Simulation summary

crystal; space group; system; method; remark; defect formation enthalpy ΔHf [eV]
Ca5TaN4F2; Amm2; neutral V_Ca (4-fold site), 36-atom supercell, elemental reference states; HSE06; doubtful: it includes the strain energy of another functional's geometry; 0.4